First-principles data

1. amorphous Si3N4 film surface with NH2 and NH site densities of 4.3 and 4.3 nm⁻², respectively, reaction [C4H11N]* + HfCl4 → [C4H11N]·HfCl4 at a full inhibitor layer of butylamine (bound by BuNH2 → C4H11N*; 1.7 per nm²), less one molecule per cell,, supercell area 1.16 nm², p_gas = 10 Pa: transition-state theory on r2SCAN+rVV10 (remark: not checked against measurements; its edge-sharing tetrahedra may be unusually reactive; one patch of a glass that a learned potential made; the reference layer relaxed to a lower form; the slab has a lower form; with estimated vibrations) log₁₀ of the net reaction rate per surface site (s⁻¹) at 150 °C, side reactions ignored -19.7, log₁₀ of the net reaction rate per surface site (s⁻¹) at 250 °C, side reactions ignored -11.9, log₁₀ of the net reaction rate per surface site (s⁻¹) at 350 °C, side reactions ignored -6.8
2. alpha-quartz SiO2 in P3221, Pt on Si's site: DD-RSH-CAM (remark: spin-orbit coupling matters here, and is left out; less sure for a partly filled d or f shell; the carriers may be the host's own; a charge may not be stable; the host's gap may be too wide) (+2/+1) defect level above the top of the valence band 1.01 eV, (+2/+1) defect level below the bottom of the conduction band 9.91 eV
3. Si4O5N2 on Si(001), Si dangling bond (backed by three Si, a centre of the Pb family) near the interface, 0.9 Å into the Si from interface 1, total charge +1, reaction: Si-H + H on an anion → bare Si + H2: r2SCAN (remark: one path at one site in one model; the H2 is bound to the site; the same calculation in HSE06 missed its lab check) forward reaction barrier 0.99 eV, activation energy for the reverse reaction, Ea,r 0.24 eV, ΔE = E_final − E_initial 0.75 eV
4. near-interface oxygen vacancy in a-Al2O3/a-In3GaZn2O8, site with 2 In and 2 Zn neighbors in amorphous In3GaZn2O8, 5.2 Å away from interface 2: r2SCAN (remark: one site in one model; a lower structure may be missing; the same calculation in HSE06 missed its lab check) U_eff (q = +1) -0.99 eV